DFT results

Ge2SSe2Te (P3m1), on the lattice of Zr2SSe2Te by r2SCAN+rVV10 => calculated band gap 0.00 eV
CsBrF2 (Pnnm), +1.5% biaxial strain in the (010) plane by GW (G0W0@HSE06) => calculated smallest direct gap 8.228 eV
PbPd5 (R32, #155) by MACE-MPA-0 (machine-learned potential) => lowest optical phonon at the zone centre (negative if imaginary) 60.89 cm⁻¹
BiNa3S4 (I-43m, #217) by r2SCAN-L => volume 23.1 Å³ per atom
SrScPd2Al (I-4m2) by PBEsol => elastic constant C33 115.6 GPa, elastic constant C44 21.33 GPa, Drude plasma energy (mean over directions) 3.702 eV, Drude plasma energy (in the basal plane) 3.827 eV, Drude plasma energy (along c) 3.440 eV, resistivity times mean free path, ρλ (mean over directions) 15.82 10⁻¹⁶ Ω m²
cubic ZrMnF6 by AM05 => volume 17.5 Å³ per atom
ordered In0.25Al0.75Sb (P3m1, #156) by HSE06 => energy of formation -0.26 eV per atom
AlGa4N3As2 (Imm2, #44) by LDA => energy of formation -0.66 eV per atom
Au2PtLa (I4/mmm, #139) by HSE06 => volume 20.6 Å³ per atom
HfTiGe (Ima2) by optB88-vdW => density of states within about 0.4 eV of the Fermi level 0.589 states/eV per atom, highest zone-centre vibration of the computed cell 280.2 cm⁻¹
RuV2TiN4 (P-3m1, #164) by HSE06 => energy of formation -0.85 eV per atom
Zr2TiAg (P4/mmm) by PBEsol => elastic constant C13 101.8 GPa, elastic constant C33 151.1 GPa, elastic constant C44 71.57 GPa, Poisson's ratio (Hill average) 0.327, longitudinal speed of sound in a polycrystal 4.857 km/s, transverse speed of sound in a polycrystal 2.463 km/s
GaAgMg2Te4 (I-42m, #121), ε_[001] = +3%, uniaxial by r2SCAN => calculated band gap 1.73 eV
HfV3P2 (I4mm), -0.75% biaxial strain in the (110) plane by MS-B86bl => density of states within about 0.2 eV of the Fermi level 0.700 states/eV per atom, energy relative to the unstrained cell 2.445 meV/atom, mean in-plane stress, positive in tension -3.547 GPa
VAlCa2O6 (Fm-3m, #225) by AM05 => calculated band gap 1.25 eV
MoSrF6 (P312, #149), +1.6% (11-20) biaxial strain by mBJ => net moment 0.25 μB per atom